[rVV10] ZnN6 (space group P2_1/c, no. 14) (remark: without LO-TO splitting): highest zone-center phonon frequency = 2179 cm⁻¹
[HSE] Cr3MoRu2 (space group R-3m, no. 166): computed band gap = 0.00 eV
[LDA] LaZn2Ge2 (space group P-3m1, no. 164): formation energy = -0.37 eV per atom
[r²SCAN] Pt3Sn2Pb (space group R32): density = 13.61 g/cm³, mean distance to the nearest neighbour = 2.734 Å, lattice constant a = 7.270 Å, lattice constant c = 16.47 Å, mean distance from Sn to its 6 nearest neighbours = 2.762 Å, mean distance from Pb to its 6 nearest neighbours = 2.834 Å
[r²SCAN] KBe2BO3F2 (space group R32, no. 155), -2.25% (10-10) biaxial strain: static dielectric constant = 5.0
[HSE] In3Al3Sb2As4 (space group P3m1, no. 156), -3% (11-20) biaxial strain, out-of-plane dimension fixed: lowest optical phonon at the zone centre (negative if imaginary) = 29.38 cm⁻¹
[r²SCAN] HfHgS2 (space group P3m1) (remark: doubtful): computed smallest direct gap = 0.627 eV
[LDA] CaSnSSe (space group Pmm2, no. 25): bulk modulus = 55 GPa